* Au6Ag5 (Immm): r2SCAN meta-GGA mass per unit volume 14.16 g/cm³, mean nearest-neighbor separation 2.824 Å, unit cell dimension a 3.943 Å, b 8.480 Å, c-axis lattice parameter 12.07 Å, mean first-shell distance at the Ag site 2.906 Å
* K2PdS2 (Cmc21): r2SCAN meta-GGA mass per unit volume 3.315 g/cm³, mean nearest-neighbor separation 2.700 Å, unit cell dimension a 3.625 Å, b 11.58 Å, c-axis lattice parameter 11.88 Å, minimum distance from Pd to any other atom 2.381 Å